* Cu2CdGeO4 (C2/c), (11-1) surface: DFT (r2SCAN) surface energy 0.71 J/m2